scheelite-type lanthanum orthoarsenate, P$_{\mathrm{As}}$ defect, 1 of 10 replaced by PET-OMat-S (machine-learned potential) => substitution energy -3.6 eV
YNb2Ru3 (space group P4/mmm), (110) surface, 6.7 Å film by HSE12 => theoretical band gap 0.0 eV
monoclinic Al1 In1 P1 Sb1 (space group P2$_1$/m) by PET-OMAD-S (machine-learned potential) => formation energy -0.1 eV/atom
tetragonal Al3 Cu4 W1 (110) surface (space group P4/mmm), 9.7 Å thick by HSE06 => theoretical band gap 0.0 eV
paramontroseite vanadium(IV) oxide (100) surface (space group Pnma), 4.6 Å thick by r2SCAN => density of states within about 0.2 eV of the Fermi level 0.271 states/eV per atom, spin polarisation near the Fermi level 100 %, largest spin moment on one atom 0.907 μB
TiPdAu2 (space group Pmmn), (001) surface, 9.9 Å film by r2SCAN => density of states within about 0.2 eV of the Fermi level 0.799 states/eV per atom
In3AsSSe2 (space group Pmn21), (100) surface, 10.3 Å film by HISS => electron affinity 4.2 eV
orthorhombic Al1 Cd2 Mg3 Sc2 (space group Immm) by LDA => density of states within about 0.4 eV of the Fermi level 0.501 states/eV per atom
tetragonal Ge1 Rh2 Si1 Sr1 (110) surface (space group P4/nmm), 6.3 Å thick by r2SCAN => work function 3.6 eV
rhombohedral Au1 Cu1 Pt2 (11$\bar{2}$0) surface (space group R$\bar{3}$m), 12.4 Å thick by EAM (force field) => surface energy 1.9 J/m2
orthorhombic Au2 Ge2 La1 Y1 (space group Imm2) by PET-OMAD-S (machine-learned potential) => highest zone-centre vibration of the computed cell 222.0 cm⁻¹
tetragonal Cu1 In1 Ni2 (100) surface (space group I4/mmm), 3.8 Å thick by r2SCAN => surface energy 1.6 J/m2
orthorhombic Be1 Hg2 Te3 (100) surface (space group Cmc2$_1$), 19.6 Å thick by PBEsol => ionization energy 4.9 eV
Cs2SnHgBr6 (space group R-3) by r2SCAN (remark: doubtful) => mean electron effective mass 0.18 m_e
rhombohedral Au1 Ni2 Pt1 Sc4 (11$\bar{2}$0) surface (space group R$\bar{3}$m), 6.8 Å thick by PET-OMat-S (machine-learned potential) => surface energy 1.1 J/m2
cubic La6 Ni1 Sn2 (space group Fm$\bar{3}$m), Cu$_{\mathrm{Ni}}$ defect, 1 of 4 replaced by N12 => density of states within about 0.4 eV of the Fermi level 1.304 states/eV per atom